First-principles data

crystal & space group & system & theory & result \\
\hline
WFePt2 & P4/mmm & (110) surface, 7.7 Å film & DFT (r2SCAN) & vacuum work function 4.90 eV \\
SnZnKCs & P2$_{1}$/m & Sr$_\text{Cs}$, 1/8 substitution & DFT (r2SCAN) & computed largest gap near E$_{F}$ 0.411 eV; computed E$_{LUMO}$ − E$_{HOMO}$ 0.000 eV \\